DFT results

KSiBS₄ [No. 23] by r2SCAN -> heat of formation -0.94 eV per atom
AlSi₂P₅ [No. 36] by r2SCAN -> average volume per atom 16.8 Å3/atom
cesium lithium mercury sulfide CsLi₃Hg₂S₄ [No. 67] by r2SCAN+rVV10 -> heat of formation -0.95 eV per atom
K₃AsO₃S [No. 161] by r2SCAN -> heat of formation -1.69 eV per atom
Lu₆Co₆Ni₁₆Al intermetallic [No. 166] by r2SCAN -> density 10.02 g/cm³, energy above the convex hull of competing phases 45 meV per atom, cohesion energy 4.88 eV per atom, electronic density of states at the Fermi level N(EF) 0.76 per eV per atom
HP-clinoenstatite magnesium metasilicate by HSE06 -> computed smallest valence-to-conduction band separation at the same k-point 6.81 eV, density 3.27 g/cm³, energy above the convex hull of competing phases 17 meV per atom; vs experiment: MgSiO3 (enstatite, Pbca): band gap = 8.8 eV (300 K, normal-incidence specular reflectance), density = 3190 kg/m³
cobalt iron oxide CoFeO₂ [No. 11] by r2SCAN -> density 6.50 g/cm³, energy above the convex hull of competing phases 180 meV per atom, cohesion energy 4.94 eV per atom
Gd₃RhPt₂Sn₃ intermetallic [No. 189] by PBE -> average volume per atom 22.1 Å3/atom